formula & case & method & remark & result \\
\hline
Si(100)-(2×1), with one H on each dimer atom, after adding 2.5 HCl per nm² & one impact of a neutral 25 eV Ar atom, incident along the normal, on a line that passes 0.89 Å from H 0.8 Å below the top and 0.40 Å from Si 2.1 Å below the top, slab at 0 K & r2SCAN molecular dynamics & one trajectory, not a mean & max. Ar depth relative to the highest host atom (positive below, negative above) 1.70 angstrom; nearest approach of the impinging particle to any chlorine atom 2.84 angstrom; nearest approach of the impinging particle to any hydrogen atom 1.83 angstrom; nearest approach of the impinging particle to any silicon atom 1.60 angstrom; highest single-atom silicon recoil energy in the target 11.32 eV; highest single-atom hydrogen recoil energy in the target 2.09 eV \\
free sheet of graphene & one impact of a neutral 15 eV Ar atom, incident along the normal, on a line that passes 1.10 Å from C at the top and 1.11 Å from C at the top, slab at 0 K & r2SCAN molecular dynamics & one trajectory, not a mean & max. Ar depth relative to the highest host atom (positive below, negative above) -1.20 angstrom; nearest approach of the impinging particle to any carbon atom 2.00 angstrom; highest single-atom carbon recoil energy in the target 1.60 eV \\
TiN(100) surface without adsorbates & one impact of a neutral 50 eV Ar atom, incident along the normal, aimed at a point 0.1 Å from the highest Ti atom, on a line that passes 0.10 Å from Ti 0.2 Å below the top and 0.10 Å from N 2.2 Å below the top, slab at 0 K & r2SCAN molecular dynamics & one trajectory, not a mean & max. Ar depth relative to the highest host atom (positive below, negative above) -0.91 angstrom; nearest approach of the impinging particle to any nitrogen atom 2.24 angstrom; nearest approach of the impinging particle to any titanium atom 1.33 angstrom; highest single-atom titanium recoil energy in the target 31.90 eV; highest single-atom nitrogen recoil energy in the target 9.47 eV \\
fluorinated ($\bar{1}$11)-oriented surface of monoclinic-phase HfO$_2$ with fluorine at 18.3 atoms per square nanometre & one impact of a neutral 25 eV Ar atom, incident at 55° from the normal, on a line that passes 1.61 Å from F 1.2 Å above the top and 1.79 Å from F 0.3 Å above the top, slab at 0 K & r2SCAN molecular dynamics & one trajectory, not a mean & max. Ar depth relative to the highest host atom (positive below, negative above) -1.22 angstrom; nearest approach of the impinging particle to any fluorine atom 1.66 angstrom; nearest approach of the impinging particle to any hafnium atom 2.29 angstrom; nearest approach of the impinging particle to any oxygen atom 2.79 angstrom; highest single-atom oxygen recoil energy in the target 4.04 eV; highest single-atom hafnium recoil energy in the target 1.17 eV \\